Crystal, Space group, Case, Functional, Result, measured
novgorodovaite (Ca2(C2O4)Cl2·2H2O), -, 300 K, DFT-r2SCAN, ω at 50% κ_ph accumulation 69 cm⁻¹; ω at 90% κ_ph accumulation 158 cm⁻¹, -
As2BaCaZn, #36, 300 K, r2SCAN+rVV10, κ_L along a 3.1 W m-1 K-1; b-axis lattice thermal conductivity 1.8 W m-1 K-1; lattice thermal conductivity along the c axis 2.0 W m-1 K-1, -
FeO8RbS2, #147, -, r2SCAN+U, computed band gap E_g 2.61 eV, -
NaCl-type CHf, -, -, DFT-r2SCAN, "pressure coefficient of the highest-frequency mode 3.8 cm-1/GPa; Grüneisen parameter of the highest-frequency mode 2.22; lowest mode Grüneisen parameter γ_i, excluding modes below 50 cm-1 2.22; K_0 245 GPa", "bulk modulus = 242 GPa (B1 NaCl, 298 K)"
AgCaFSe, #129, -, r2SCAN + spin-orbit coupling, "Seebeck tensor component S_aa at 900 K without doping -329 μV/K; S_c (undoped, 900 K) -895 μV/K", -
Nb3Se4, #176, -, DFT-r2SCAN, Nb-projected mean phonon frequency 183 cm⁻¹; Se-projected mean phonon frequency 176 cm⁻¹, -
HIO4Zn, #9, -, r2SCAN and r2SCAN+rVV10, refractive index for light polarized at θ = 22° from z and φ = 180° from x 1.781; refractive index for polarisation parallel to the b-axis 1.827; refractive index for light polarized at θ = 68° from z and φ = 0° from x 1.872, -
Li2ZnGeO4, Pc, -, DFT-r2SCAN, electronic contribution to the dielectric constant 3.09; ε_0 − ε_∞ 3.51; refraction index 1.76; birefringence Δn 0.030; below-bandgap Fresnel reflectance 0.076; electronic polarizability α_e 8.46 Å³ per formula unit, -